Within HSE06 on r2SCAN+rVV10 geometries, the antipolar Pbca phase of Hf$_{0.5}$Zr$_{0.5}$O$_2$ (epitaxially strained to the (001) plane of the polar phase at -1% biaxial strain, in its own lowest-energy orientation, single Hf$_{16}$Zr$_{16}$O$_{64}$ SQS) (remark: not checked against measurements) is found to have a calculated E$_g$ of 5.68 eV. gallium-doped wurtzite Al$_{0.83}$Sc$_{0.17}$N (50% of cation sites) (0 GPa, one Ga$_{24}$Al$_{16}$Sc$_8$N$_{48}$ quasirandom supercell, spatially uniform +P to −P switching through P6_3/mmc) was studied in r²SCAN (remark: not checked against measurements), where its ferroelectric switching energy barrier equals 295.7 meV per formula unit and its energy difference between the reversed and initial states at fixed dopant positions equals 1.4 meV per formula unit. a-SiO$_2$ (free OH termination) + 2.8 HF(ads)/nm² in a rearranged geometry (surface unit cell of 1.45 nm²) was studied in r2SCAN+rVV10 (remark: a rebuilt layer, which a real surface needn't reach; one patch of a glass that a learned potential made), where its ⟨q$_{Bader}$⟩, added H, CN_O = 1 equals 0.64 e and its mean H-O bond length for added hydrogen bonded to 1 O equals 0.965 Å. Within r2SCAN ΔSCF on r2SCAN+rVV10 geometries, a C atom (in C5H5; bonded to H and 2 C, and to Pt of the surface; one of 5 alike) of the adsorbed product of the step RuCp2 → Ru(C5H5)* + C5H5* on clean Pt(111) surface (surface coverage 0.94 nm⁻²) (remark: not checked against measurements; the program warned about the relaxation's electronic state; the product may have lower forms) is found to have an E$_B$(C 1s) + Φ(adsorbate-free surface) − E$_B$(C 1s, C bonded to H, 2 C and Ru in RuCp2 gas) of 0.05 eV, an initial-state part of the C 1s shift (relative to C bonded to H, 2 C and Ru in gaseous RuCp2, after adding the adsorbate-free surface's work function) of 2.62 eV and a final-state (screening) part of the C 1s shift (relative to C bonded to H, 2 C and Ru in gaseous RuCp2, after adding the adsorbate-free surface's work function) of -2.57 eV. the Σ3 (33-1)/(1 1 13)[1-10] asymmetric tilt grain boundary in fcc Cu was studied in r²SCAN, where its minimum Cu-Cu distance equals 2.39 Å. Within PBEsol on HSE06 geometries, the model's only Zr atom bonded to six O in the orthorhombic Hf0.5Zr0.5O2 in a stack of (100)-oriented orthorhombic Hf$_{0.5}$Zr$_{0.5}$O$_2$ on amorphous Al$_2$O$_3$ (remark: atoms' shifts narrowly missed their lab check; one small model of the interface; the alloy is an ordered stand-in) is found to have an initial-state Zr 3d binding-energy shift (relative to the mean line inside the orthorhombic Hf0.5Zr0.5O2) of -0.37 eV. Within harmonic transition-state theory on r2SCAN+rVV10//rev-vdW-DF2, CHOH* dissociation to HCO* + H* at the (10$\bar{1}$5) surface of ruthenium (remark: the same calculation in rev-vdW-DF2 missed its lab check on barriers) is found to have a lg(k$_{fwd}$/s⁻¹) at 200 °C of 7.6, a lg(k$_{fwd}$/s⁻¹) at 300 °C of 8.5, a lg(k$_{fwd}$/s⁻¹) at 400 °C of 9.2 and a log10 of the site-normalized backward rate constant in s⁻¹ at unit coverages, 300 °C of -1.2. As on Al's site in alpha-Al2O3 (R-3c) (charge -2, As relaxed off the site, no free-carrier scattering, 1e20 defects/cm³) was studied in PBEsol (partly with r2SCAN force constants) + T-matrix and Boltzmann transport (remark: the same calculation in r2SCAN missed its lab check on dopants that give free carriers), where its mean phonon-defect scattering rate at 2 THz (mass perturbation only) equals 0.30 ns⁻¹, its mean phonon-defect scattering rate at 3 THz (mass perturbation only) equals 2.1 ns⁻¹, its mean phonon-defect scattering rate at 4 THz (mass perturbation only) equals 11 ns⁻¹, its mean phonon-defect scattering rate at 6 THz (mass perturbation only) equals 150 ns⁻¹, its mean phonon-defect scattering rate at 8 THz (mass perturbation only) equals 77 ns⁻¹ and its mean phonon-defect scattering rate at 12 THz (mass perturbation only) equals 36 ns⁻¹. CH$_3$CCC(CH$_3$)O adsorbed on the Al/Rh termination of RhAl(110) was studied in rev-vdW-DF2, where its minimum adsorbate–surface C–Rh distance equals 2.08 Å, its minimum adsorbate–surface C–Al distance equals 2.15 Å, its minimum adsorbate–surface O–Al distance equals 1.88 Å, its longest carbon-carbon bond length in the adsorbate equals 1.51 Å and its C–O bond length in the adsorbate equals 1.30 Å. Within scalar-relativistic MP2, the Mg + Nb system (two neutral atoms in free space) (lowest electronic state found, head-on collision, vs. center-of-mass energy) (remark: not checked against measurements; less sure, as one determinant describes the pair poorly) is found to have a closest-approach distance at 300 eV of 0.719 Å. Within dielectric-dependent range-separated hybrid r2SCAN, Te-site Sb in free-standing 2H-MoTe$_2$ single layer is found to have a most stable charge state for E$_F$ at midgap of -1 e, a q$_{max}$ (stable charge states) of 1 e and a q$_{min}$ (stable charge states) of -1 e. orthorhombic LaPt (Cmcm, #63) ((110) single crystal, in-plane transport perpendicular to [001], fully diffuse surface scattering (p = 0)) was studied in r2SCAN + a Boltzmann size-effect model (remark: not checked against measurements; its bulk resistivity comes from a calculation that missed its lab check), where its ρ$_{film}$ (5 nm, 295 K) equals 37.6 μΩ·cm, its ρ$_{film}$ (10 nm, 295 K) equals 30.9 μΩ·cm and its ρ$_{film}$ (20 nm, 295 K) equals 27.5 μΩ·cm. A F-on-O substitution adjacent to a N-on-O substitution in monoclinic HfO$_2$ (charge 0, on the O site with 3 Hf at 2.04 to 2.14 Å and the O site with 4 Hf at 2.14 to 2.25 Å, atom: Hf with 5 O at 2.05 to 2.23 Å, 1 N at 2.11 Å and 1 F at 2.31 Å, 2.1 Å from the defect) was studied in PBEsol ΔSCF on r2SCAN geometries (remark: such values missed their lab check, which had only other elements; the frozen core may make Hf's shifts 10 to 20% too large), where its Hf 4f XPS chemical shift relative to the defect-free host equals -0.19 eV. PCl3 adsorbed on bare (100)-oriented Si surface reconstructed into a p(2×2) pattern of tilted dimers (in-plane cell area 1.18 nm², pressure of the gas 10 Pa) was studied in transition-state theory on optB88-vdW//r2SCAN+rVV10 (remark: not checked against measurements), where its log10 of the fractional coverage of physisorbed or chemisorbed intact molecules in equilibrium with the gas at 250 °C, not counting reactions equals -4.3. Within scalar-relativistic r2SCAN, the Pd + Ag system (two neutral atoms in free space) (lowest electronic state found, unrestricted calculation) is found to have an expectation value of S² at a separation of 0.8 Å of 0.76, an expectation value of S² at a separation of 0.9 Å of 0.76, an expectation value of S² at a separation of 1 Å of 8.76, an expectation value of S² at a separation of 1.1 Å of 8.76, an expectation value of S² at a separation of 1.2 Å of 1.38 and an expectation value of S² at a separation of 1.3 Å of 0.78. Within RPBE + transition-state theory with r2SCAN vibrations, V_ScV_Si in orthorhombic ScSi (Cmcm, #63) (remark: the same calculation in r2SCAN missed its lab check on diffusion in compounds) is found to have a log10(D$_{defect}$,c / cm² s⁻¹) at 300 °C of -12.9.